Simulation summary

crystal; system; method; remark; result
elementary step RuH₂(PF₃)₂* → RuH₂(PF₃)* + PF₃* over the Al termination of RuAl(100) covered by an additional 7.4 Al atoms per nm²; surface cell area 1.07 nm²; RPBE//rev-vdW-DF2; -; "activation barrier relative to the adsorbed reactant 0.97 eV; reverse activation energy relative to the separately adsorbed products 0.82 eV; transition-state destabilization relative to the clean surface, both energies referenced to the gas (positive = less stable) 0.04 eV"
decomposition of adsorbed HfI₃ to adsorbed HfI₂ and adsorbed I on silicon-terminated HfSi(210) (indexed with b < c < a); -; rev-vdW-DF2; "this method missed its lab check; the top lies below the separated reactants or products"; activation barrier relative to the adsorbed reactant 0.52 eV
CHNH₂(a) → NH₂(a) + CH(a), IrAl(110), Al/Ir termination; -; r2SCAN+rVV10//rev-vdW-DF2; the same calculation in rev-vdW-DF2 missed its lab check; activation barrier relative to the adsorbed reactant 1.24 eV
splitting of CHNH* into CH* and NH* on the (010) face of NiSi terminated by nickel and silicon (b the shortest axis, c the longest); -; optB88-vdW//rev-vdW-DF2; the same calculation in rev-vdW-DF2 missed its lab check; activation barrier relative to the adsorbed reactant 1.31 eV
surface reaction CH₃C(CH)OH_ads → CH₃C(CH)O_ads + H_ads on CoAl(110), Al/Co termination; -; r2SCAN+rVV10//rev-vdW-DF2; "the same calculation in rev-vdW-DF2 missed its lab check; the slab's lower magnetic state isn't used"; activation barrier relative to the adsorbed reactant 0.47 eV
reaction Rh(acac)* → Rh(CH3C(O)CHC(CH2)O)* + H* on Rh(111); acac: acetylacetonate; RPBE//rev-vdW-DF2; -; activation barrier relative to the adsorbed reactant 0.61 eV
loss of one F atom from adsorbed SiF₃N(CH₃)₂ to the surface, forming SiF₂N(CH₃)₂* and F*, on Si-terminated CoSi₂(111); -; r2SCAN+rVV10//rev-vdW-DF2; "the same calculation in rev-vdW-DF2 missed its lab check; the saddle is mainly another motion than the bond's breaking"; "activation barrier relative to the adsorbed reactant 0.41 eV; apparent activation barrier, referenced to the gas-phase reactant -0.21 eV"
reaction Sc(MeCp)3* → Sc(cyclo[C(CH2)CHCHCHCH])(MeCp)2* + H* on Al/Sc-terminated Al3Sc(111); -; r2SCAN+rVV10//rev-vdW-DF2; the same calculation in rev-vdW-DF2 missed its lab check; "activation barrier relative to the adsorbed reactant 1.26 eV; apparent activation barrier, referenced to the gas-phase reactant -0.38 eV"